With r2SCAN, we obtain for a Ga-on-Ge substitution in stannite Cu₂GeS₄Zn (No. 121) (1 in every 5 substituted) a length of lattice vector a of 5.278 Å, a unit cell dimension c of 10.64 Å, a mean distance between the dopant and its 4 nearest neighbours of 2.285 Å and a volume change per atom of 0.055 %.
With HSE06, we obtain for tetragonal AgGa₂PtSr (No. 129) (remark: doubtful: it includes the strain energy of another functional's geometry) a formation energy per atom of -0.6 eV per atom.